GeSSe in C2, C2 order | DFT (PBEsol) | average electron effective mass 0.59 m_e